First-principles data

Si-site C at the (131) twin boundary in the C54 phase of TiSi2, substituting on the most compressed Si site, one solute atom per 0.73 nm², with a the shortest axis and c the longest by DFT (r2SCAN) (remark: not checked against measurements; the solute relaxes over 1 Å off that site) → segregation energy from its most stable form, off the lattice sites beside an empty Si site, in bulk TiSi2 (negative if bound) -1.32 eV
substitutional C on a Si site at the C54 TiSi2(001)/Ti-terminated TiN(111) coincidence interface, solute density one per 1.38 nm², 7:19 coincidence cell, 4.2° rotation, TiN strained by -3.1% and -3.6%, cell setting with a shortest and c longest by RPBE (remark: not checked against measurements; an idealized interface, with no sites tried inside the TiN; the host has moments that may be an artifact; the interface was relaxed in a higher electronic state; the solute relaxes over 1 Å off that site) → segregation energy from its most stable form, off the lattice sites beside an empty Si site, in bulk TiSi2 (negative if bound) (most stable site) -2.14 eV